When orthorhombic Sn$_{3}$SiC (Ima2, #46) (under 2 GPa pressure) is calculated with PBEsol (remark: doubtful), the DOS within ~0.2 eV of E$_{F}$ is 0.295 states/eV per atom.
We ran WC on trigonal Cr2NbWN4 (P3m1, trigonal) (+1.6% biaxial strain in the (0001) plane) and found that its DOS within ~0.2 eV of E$_{F}$ is 0.432 states/eV per atom.
When orthorhombic LaRuC$_{2}$ (Cmcm, #63) ([001]–[100] shear strain: +1.5%) is calculated with PBEsol, the DOS within ~0.2 eV of E$_{F}$ is 0.565 states/eV per atom, the elastic strain energy is 1.282 meV per atom and the τ$_{shear}$ is 1.985 GPa.
When famatinite-type Cu$_{3}$AsSe$_{4}$ ([100]–[001] shear strain: +5.4%) is calculated with PBEsol+D3(BJ), the DOS within ~0.2 eV of E$_{F}$ is 0.329 states/eV per atom.
We ran LDA on hexagonal AuCuFe$_{2}$O$_{4}$ (P$\bar{6}$m2, #187) (+2.4% (0001) biaxial strain, out-of-plane dimension fixed) and found that its DOS within ~0.2 eV of E$_{F}$ is 1.152 states/eV per atom, its spin polarisation of the electronic states near the Fermi level is -26.76 % and its largest single-site spin moment (m$_{max}$) is 3.484 μ_B.
We ran PBEsol on monoclinic Cd$_{2}$LaAuTe$_{4}$ (P2/m, #10) and found that its DOS within ~0.2 eV of E$_{F}$ is 0.259 states/eV per atom.
We ran r2SCAN on cubic CaIn (Pm$\bar{3}$m, #221) (constrained to the CaLi lattice) and found that its DOS within ~0.2 eV of E$_{F}$ is 0.492 states/eV per atom, its Fermi velocity averaged over the Fermi surface is 9.551 10⁵ m/s, its Hill-averaged shear modulus G$_{H}$ is 14.65 GPa, its Hill Young's modulus E$_{H}$ is 35.61 GPa, its elastic constant C$_{11}$ is 29.87 GPa and its elastic constant C$_{12}$ is 16.39 GPa.
We ran PBEsol on Y4Pd3Pt (P4/mmm) and found that its DOS within ~0.2 eV of E$_{F}$ is 0.603 states/eV per atom.
We ran r2SCAN on hexagonal HfTiAl (P6$_{3}$/mmc, #194) and found that its DOS within ~0.2 eV of E$_{F}$ is 0.970 states/eV per atom, its Hill-averaged shear modulus G$_{H}$ is 61.92 GPa, its Hill Young's modulus E$_{H}$ is 158.4 GPa, its elastic constant C$_{11}$ is 205.5 GPa, its elastic constant C$_{12}$ is 116.9 GPa and its elastic constant C$_{13}$ is 43.63 GPa.
When tetragonal vanadium monoboride (VB) (I4$_{1}$/amd, #141) (under 10 GPa pressure) is calculated with revTPSS, the DOS within ~0.2 eV of E$_{F}$ is 0.317 states/eV per atom.
We ran HSE06 on orthorhombic Zr$_{2}$TiGe$_{6}$ (C222, #21) and found that its DOS within ~0.2 eV of E$_{F}$ is 0.347 states/eV per atom.
When FeTi2Ga2 (P4/mbm) (+3% biaxial strain in the (001) plane) is calculated with PBEsol, the DOS within ~0.2 eV of E$_{F}$ is 0.669 states/eV per atom, the spin polarisation of the electronic states near the Fermi level is 4.05 %, the largest single-site spin moment (m$_{max}$) is 1.833 μ_B and the average of the two in-plane principal stresses (tension taken as positive) is 5.502 GPa.
When hexagonal V$_{3}$Ir$_{3}$Ge$_{2}$Si (P$\bar{6}$2m, #189) is calculated with r2SCAN, the DOS within ~0.2 eV of E$_{F}$ is 0.334 states/eV per atom, the spin polarisation of the electronic states near the Fermi level is 1.62 % and the largest single-site spin moment (m$_{max}$) is 1.804 μ_B.
When trigonal HfTaZr (P3m1, #156) is calculated with PBEsol, the DOS within ~0.2 eV of E$_{F}$ is 1.317 states/eV per atom and the Fermi velocity averaged over the Fermi surface is 2.786 10⁵ m/s.
We ran WC on orthorhombic Fe$_{4}$Co$_{4}$PtNi (Amm2, #38) (under 15 GPa pressure) and found that its DOS within ~0.2 eV of E$_{F}$ is 1.316 states/eV per atom, its spin polarisation of the electronic states near the Fermi level is 3.15 % and its largest single-site spin moment (m$_{max}$) is 2.425 μ_B.
When Gd2Co2B3C (P1) (at 1.5 GPa) is calculated with r2SCAN, the DOS within ~0.2 eV of E$_{F}$ is 0.424 states/eV per atom, the spin polarisation of the electronic states near the Fermi level is 18.07 % and the largest single-site spin moment (m$_{max}$) is 7.026 μ_B.
We ran MS2 on orthorhombic NbRe (Cmmm, #65) and found that its DOS within ~0.2 eV of E$_{F}$ is 0.555 states/eV per atom and its Fermi velocity averaged over the Fermi surface is 7.231 10⁵ m/s.
When orthorhombic MoCr$_{2}$C (Cmcm, #63) is calculated with WC, the DOS within ~0.2 eV of E$_{F}$ is 0.737 states/eV per atom.
When hexagonal TaGe (P6$_{3}$/mmc, #194) is calculated with WC, the DOS within ~0.2 eV of E$_{F}$ is 0.497 states/eV per atom and the Fermi velocity averaged over the Fermi surface is 5.676 10⁵ m/s.
When tetragonal TiNiSi$_{2}$ (P4/mmm, #123) is calculated with r2SCAN, the DOS within ~0.2 eV of E$_{F}$ is 0.463 states/eV per atom and the Fermi velocity averaged over the Fermi surface is 4.348 10⁵ m/s.
We ran r2SCAN on tetragonal Y$_{2}$P (P4/nmm, #129) and found that its DOS within ~0.2 eV of E$_{F}$ is 0.649 states/eV per atom, its Hill-averaged shear modulus G$_{H}$ is 54.47 GPa, its Hill Young's modulus E$_{H}$ is 132.6 GPa, its elastic constant C$_{11}$ is 135.8 GPa, its elastic constant C$_{12}$ is 46.11 GPa and its elastic constant C$_{13}$ is 38.12 GPa.
When tetragonal NpIr$_{2}$Si$_{2}$ (P4/nmm, #129) (+2.25% uniaxial strain parallel to [001]) is calculated with HSE06 (remark: not the ground state), the DOS within ~0.2 eV of E$_{F}$ is 0.511 states/eV per atom, the spin polarisation of the electronic states near the Fermi level is 15.32 %, the largest single-site spin moment (m$_{max}$) is 3.638 μ_B, the elastic strain energy is 5.621 meV per atom and the longitudinal stress in uniaxial tension (+) or compression (−) is 4.752 GPa.
We ran r2SCAN-L on Co2AgCuAl6 (P3m1) (at 3 GPa) and found that its DOS within ~0.2 eV of E$_{F}$ is 0.354 states/eV per atom.
We ran mBEEF on ZrPt2SSe5 (P3m1) and found that its DOS within ~0.2 eV of E$_{F}$ is 0.117 states/eV per atom.
When TaTiPtSe6 (Cm) (at 2 GPa) is calculated with r2SCAN+rVV10, the DOS within ~0.2 eV of E$_{F}$ is 0.509 states/eV per atom.
We ran PBEsol on orthorhombic Ru$_{2}$NiAgAl$_{6}$ (Amm2, #38) and found that its DOS within ~0.2 eV of E$_{F}$ is 0.148 states/eV per atom.
When orthorhombic Ta$_{5}$TiGa$_{2}$C$_{2}$ (Amm2, #38) is calculated with r2SCAN, the DOS within ~0.2 eV of E$_{F}$ is 0.405 states/eV per atom, the Hill-averaged shear modulus G$_{H}$ is 111.0 GPa, the Hill Young's modulus E$_{H}$ is 285.4 GPa, the isotropic Poisson ratio (VRH) is 0.286, the longitudinal wave velocity of the polycrystalline aggregate is 5.373 km s⁻¹ and the v$_{t}$ (polycrystal) is 2.943 km s⁻¹.
We ran LAK on Ru2NiSnSi2 (P4/mmm) (on the lattice of Ru2NiGeSi2) and found that its DOS within ~0.2 eV of E$_{F}$ is 0.326 states/eV per atom.
We ran r2SCAN on tetragonal Fe$_{6}$GaIn (P4/mmm, #123) and found that its DOS within ~0.2 eV of E$_{F}$ is 0.516 states/eV per atom, its spin polarisation of the electronic states near the Fermi level is -33.58 %, its Hill-averaged shear modulus G$_{H}$ is 49.45 GPa, its Hill Young's modulus E$_{H}$ is 132.7 GPa, its elastic constant C$_{11}$ is 156.5 GPa and its elastic constant C$_{12}$ is 132.4 GPa.
We ran HSE06 on ScBr2I (P63/mmc) and found that its DOS within ~0.2 eV of E$_{F}$ is 0.488 states/eV per atom.
We ran HSE06 on hexagonal SrZnSi (P$\bar{6}$m2, #187) (constrained to the LaZnSi lattice) and found that its DOS within ~0.2 eV of E$_{F}$ is 0.217 states/eV per atom and its Fermi velocity averaged over the Fermi surface is 4.085 10⁵ m/s.
We ran AM05 on Mo3Ni5 (Pmm2) and found that its DOS within ~0.2 eV of E$_{F}$ is 1.172 states/eV per atom.